## Al7PAs6 (R3m), +2% biaxial strain in the (0001) plane
PBEsol results
theoretical energy band gap: 1.21 eV